Computed values

Q: What does GGA-PBE give for MnAu2 [I4/mmm] (remark: doubtful)?
A: The unit cell dimension c is 8.760 Å.
Experiment gives it c = 8.75 Å (body-centred tetragonal).

Task: estimate the LDA result for a free-standing 2D crystal of WNb₃S₄Se₄.
Answer: lattice constant a 6.620 Å, ⟨dNN⟩ 2.452 Å, geometric thickness (center to center of the outermost atoms) 3.337 Å, minimum distance from S to its nearest neighbors 2.399 Å and maximum distance from S to its first-shell neighbors 2.444 Å

Q: What does GGA-PBE give for VTaC₂ [P4/mmm]?
A: The bulk modulus B0 is 308 GPa.

Task: estimate the GGA-PBEsol result for ordered InTe₀.₅S₀.₅ [Fmmm] (under biaxial strain of +0.5% in the (001) plane).
Answer: cell volume per atom 28.2 Å3/atom